Calculated properties

Compound  Space group  Functional  Result
CoPtTe4  P2/m  r2SCAN+rVV10  R at λ = 450 nm 54 %; R at λ = 550 nm 58 %; R at λ = 633 nm 55 %; R at λ = 650 nm 55 %
NaZnAsO4  P63  r2SCAN meta-GGA  As–O nearest-neighbor distance 1.69 Å; Zn–O nearest-neighbor distance 1.94 Å; Na–O nearest-neighbor distance 2.31 Å
Cr2CoIr8  C2/m  r2SCAN meta-GGA  electronic density of states at the Fermi level N(E_F) 0.72 per eV per atom
Na2Li2IrO4  C2/m  r2SCAN meta-GGA  distance to the convex hull 30 meV per atom; E_coh per atom 4.21 eV/atom; calculated density 5.23 g/cc; formation energy with SOC -1.576 eV/atom; SOC-corrected cohesive energy 4.14 eV/atom
WMo2  Cmcm  r2SCAN meta-GGA  ρλ figure of merit along the worst transport axis 8.22 ×10⁻¹⁶ Ω m²
Pb2US4Br  C2/m  r2SCAN+rVV10  distance to the convex hull 15 meV per atom; E_coh per atom 4.38 eV/atom; calculated density 6.79 g/cc; formation energy with SOC -1.073 eV/atom
Ca2Rh2Si  C2/c  r2SCAN meta-GGA  interband ε_2 at 0.5 eV 46; interband ε_2 at 0.75 eV 30; interband ε_2 at 1 eV 24; interband ε_2 at 1.25 eV 22; interband ε_2 at 1.5 eV 18; interband ε_2 at 2 eV 17
Zr2O  P312  r2SCAN meta-GGA  unscreened plasma energy of the conduction electrons 2.13 eV; lowest of the three principal unscreened plasma energies 1.36 eV; lowest plasmon frequency 14.94 eV; α_s (opaque sample) 47 %; luminous transmittance of a 10 nm thick film 23 %; hyperbolic window width 0.00 eV